Calculated properties

optB88-vdW//rev-vdW-DF2 run on reaction Ru(acac)2(CO)2* → Ru(CH3C(O)CHC(CH2)O)(acac)(CO)2* + H* on Ru(0001) precovered with 5.0 H per nm², 1.59 nm² cell, acac: acetylacetonate (remark: the same calculation in rev-vdW-DF2 missed its lab check on clean surfaces' barriers; the search may have missed a lower arrangement of the layer; any barrier to entering the layer is left out) finished: energy of the transition state relative to the gas-phase reactant = -2.54 eV
RPBE//rev-vdW-DF2 run on the reaction NH3* → NH2* + H* on Mo(110) precovered with 1.1 C6H6 per nm², 1.75 nm² cell (remark: any barrier to entering the layer is left out) finished: energy of the transition state relative to the gas-phase reactant = 0.39 eV